Computed values

We ran r2SCAN on an O atom (bonded to 3 Ga; 3.11 Å from the defect) at an O vacancy (charge 0; the missing O was bonded to 2 Ga; nearest metals Ga at 1.4 Å, Ga at 1.6 Å, Ga at 2.7 Å, Ga at 3.6 Å and Ga at 3.6 Å) in amorphous Ga2O3 (a-Ga2O3) (remark: not checked against measurements; a learned potential made the glass; with the core hole its sign may differ) and found that its initial-state O 1s binding-energy shift (relative to its element's mean in the defect-free film) is -0.87 eV and its initial-state O 1s binding-energy shift (relative to the same atom without the defect) is -0.26 eV.

When an O atom (bonded to 1 Ga and 2 Zn; 2.79 Å from the defect) at an O vacancy (charge +2; the missing O was bonded to 1 Ga and 3 Zn; nearest metals Zn at 2.1 Å, Ga at 2.3 Å, Zn at 2.5 Å, Zn at 2.7 Å and Zn at 2.9 Å) in gallium zinc oxide (amorphous, 1 Ga per 2 Zn) is calculated with r2SCAN (remark: not checked against measurements; a learned potential made the glass; includes a lasting rearrangement of the glass; without the cell's charged background, about 0.2 eV higher per unit of positive charge; with the core hole its sign may differ), the initial-state O 1s binding-energy shift (relative to its element's mean in the defect-free film) is 0.42 eV and the initial-state O 1s binding-energy shift (relative to the same atom without the defect) is 0.34 eV.

We ran r2SCAN on an O atom (bonded to 2 In and 1 Zn; 2.91 Å from the defect) at an O vacancy with one H 3.2 Å away (charge -1; as H on metal; the missing O was bonded to 4 Zn; the metals nearest to the vacant site are Zn at 1.5 Å, Zn at 1.6 Å, Zn at 2.0 Å, Zn at 2.7 Å and Zn at 3.2 Å) in amorphous In-Zn oxide (In:Zn = 1:3) (remark: not checked against measurements; a learned potential made the glass; it may ionize in a larger cell; metals trap two of the electrons, and in HSE06 such forms are almost never as stable as charge +1; without the cell's charged background, about 0.2 eV higher per unit of positive charge; with the core hole its sign may differ) and found that its initial-state O 1s binding-energy shift (relative to its element's mean in the defect-free film) is -0.12 eV and its initial-state O 1s binding-energy shift (relative to the same atom without the defect) is 0.10 eV.

When an O atom (bonded to 2 In and 1 Ga; 3.92 Å from the defect) at interstitial H (charge -1; as H on metal; nearest metals In at 1.7 Å, In at 3.0 Å, Ga at 3.1 Å, Ga at 3.3 Å and Ga at 3.6 Å) in amorphous In-Ga-Zn oxide (In:Ga:Zn = 2:3:1) is calculated with r2SCAN (remark: not checked against measurements; a learned potential made the glass; usually not the lowest form at this charge; without the cell's charged background, about 0.2 eV higher per unit of positive charge; with the core hole its sign may differ), the initial-state O 1s binding-energy shift (relative to its element's mean in the defect-free film) is 0.49 eV and the initial-state O 1s binding-energy shift (relative to the same atom without the defect) is 0.07 eV.

When an O atom (of a hydroxyl; neighbours Zn at 2.02 Å (which has 4 O), In at 2.22 Å (6 O), In at 2.28 Å (6 O); H at 0.989 Å; 0.99 Å from the defect) at interstitial H (charge -1; as a hydroxyl; nearest metals Zn at 2.3 Å, Ga at 2.6 Å, In at 2.7 Å, In at 2.7 Å and In at 2.8 Å) in a-InGaZnO (In:Ga:Zn = 1:2:1) is calculated with r2SCAN (remark: not checked against measurements; a learned potential made the glass; metals trap two of the electrons, and in HSE06 such forms are almost never as stable as charge +1; includes a lasting rearrangement of the glass; without the cell's charged background, about 0.2 eV higher per unit of positive charge; with the core hole its sign may differ), the initial-state O 1s binding-energy shift (relative to its element's mean in the defect-free film) is 0.79 eV and the initial-state O 1s binding-energy shift (relative to the same atom without the defect) is 1.17 eV.

When an O atom (bonded to 3 Ga; 3.77 Å from the defect) at interstitial H (charge -1; as H on metal; nearest metals Ga at 1.5 Å, In at 2.5 Å, Ga at 2.8 Å, Ga at 2.9 Å and Ga at 3.2 Å) in amorphous In-Ga oxide (In:Ga = 1:5) is calculated with r2SCAN (remark: not checked against measurements; a learned potential made the glass; usually not the lowest form at this charge; without the cell's charged background, about 0.2 eV higher per unit of positive charge; with the core hole its sign may differ), the initial-state O 1s binding-energy shift (relative to its element's mean in the defect-free film) is 0.37 eV and the initial-state O 1s binding-energy shift (relative to the same atom without the defect) is -0.03 eV.

When an O atom (neighbours Ga at 1.90 Å (which has 4 O), Ga at 1.92 Å (4 O), In at 2.08 Å (4 O); 2.44 Å from the defect) at an O vacancy (charge 0; the missing O was bonded to 3 Ga; nearest metals Ga at 1.4 Å, Ga at 1.7 Å, Ga at 2.0 Å, Ga at 3.3 Å and Ga at 3.7 Å) in a-InGaZnO (In:Ga:Zn = 1:4:1) is calculated with r2SCAN (remark: not checked against measurements; a learned potential made the glass; includes a lasting rearrangement of the glass; with the core hole its sign may differ), the initial-state O 1s binding-energy shift (relative to its element's mean in the defect-free film) is 0.69 eV and the initial-state O 1s binding-energy shift (relative to the same atom without the defect) is 0.99 eV.

When an O atom (bonded to 1 Ga and 2 Zn; 3.70 Å from the defect) at an O vacancy holding one H (charge -1; as H on metal; the missing O was bonded to 1 In, 1 Ga and 1 Zn; nearest metals Zn at 1.7 Å, Ga at 1.7 Å, In at 2.3 Å, In at 2.8 Å and Zn at 3.2 Å) in a-InGaZnO (In:Ga:Zn = 2:1:3) is calculated with r2SCAN (remark: not checked against measurements; a learned potential made the glass; it may ionize in a larger cell; metals trap two of the electrons, and in HSE06 such forms are almost never as stable as charge +1; without the cell's charged background, about 0.2 eV higher per unit of positive charge; with the core hole its sign may differ), the initial-state O 1s binding-energy shift (relative to its element's mean in the defect-free film) is -0.28 eV and the initial-state O 1s binding-energy shift (relative to the same atom without the defect) is -0.06 eV.

When an O atom (bonded to 2 Ga and 1 Zn; to 2 Ga and 2 Zn without the defect; 3.75 Å from the defect) at an O vacancy (charge +2; the missing O was bonded to 1 Ga and 3 Zn; nearest metals Zn at 2.2 Å, Ga at 2.3 Å, Zn at 2.5 Å, Zn at 2.6 Å and Ga at 3.1 Å) in a-InGaZnO (In:Ga:Zn = 1:3:6) is calculated with r2SCAN (remark: not checked against measurements; a learned potential made the glass; includes a lasting rearrangement of the glass; without the cell's charged background, about 0.2 eV higher per unit of positive charge; with the core hole its sign may differ), the initial-state O 1s binding-energy shift (relative to its element's mean in the defect-free film) is 0.38 eV and the initial-state O 1s binding-energy shift (relative to the same atom without the defect) is -0.11 eV.

When an O atom (bonded to 2 In and 2 Ga; 3.57 Å from the defect) at an O vacancy holding one H (charge +1; as H on metal; the missing O was bonded to 2 In and 2 Ga; nearest metals Ga at 2.0 Å, In at 2.0 Å, In at 2.2 Å, Ga at 2.5 Å and Ga at 3.7 Å) in indium gallium oxide (amorphous, 2 In per 1 Ga) is calculated with r2SCAN (remark: not checked against measurements; a learned potential made the glass; without the cell's charged background, about 0.2 eV higher per unit of positive charge; with the core hole its sign may differ), the initial-state O 1s binding-energy shift (relative to its element's mean in the defect-free film) is 0.42 eV and the initial-state O 1s binding-energy shift (relative to the same atom without the defect) is -0.19 eV.

When an O atom (bonded to 2 In and 2 Zn; 3.19 Å from the defect) at interstitial H (charge -1; as H on metal; nearest metals In at 1.8 Å, In at 1.9 Å, In at 3.0 Å, In at 3.4 Å and Zn at 3.7 Å) in indium zinc oxide (amorphous, 2 In per 1 Zn) is calculated with r2SCAN (remark: not checked against measurements; a learned potential made the glass; usually not the lowest form at this charge; includes a lasting rearrangement of the glass; without the cell's charged background, about 0.2 eV higher per unit of positive charge; with the core hole its sign may differ), the initial-state O 1s binding-energy shift (relative to its element's mean in the defect-free film) is 0.48 eV and the initial-state O 1s binding-energy shift (relative to the same atom without the defect) is 0.34 eV.

When an O atom (bonded to 3 Ga and 1 Zn; 3.29 Å from the defect) at an O vacancy (charge +2; the missing O was bonded to 3 Ga; nearest metals Ga at 1.9 Å, Ga at 2.6 Å, Ga at 2.8 Å, Ga at 3.0 Å and Ga at 3.0 Å) in amorphous Ga-Zn oxide (Ga:Zn = 5:1) is calculated with r2SCAN (remark: not checked against measurements; a learned potential made the glass; includes a lasting rearrangement of the glass; without the cell's charged background, about 0.2 eV higher per unit of positive charge; with the core hole its sign may differ), the initial-state O 1s binding-energy shift (relative to its element's mean in the defect-free film) is 0.03 eV and the initial-state O 1s binding-energy shift (relative to the same atom without the defect) is 0.09 eV.